Calculated properties

According to PET-OMat-S (machine-learned potential), Pt6SnPb (space group R-3m) (2 + 2 superlattice) has a volume of 17.2 Å³/atom.
At the DFT (r2SCAN) level, FeZr3Hf3Se2 (space group P31m) ((2+2) SL) shows a volume of 19.0 Å³/atom.